Computed values

amorphous Co55Fe21Zr14B10 by r²SCAN (remark: a learned potential made the glass; the density missed its lab check) -> mean coordination by solid-angle shells 12.210, mean bond length by solid-angle shells 2.579 Å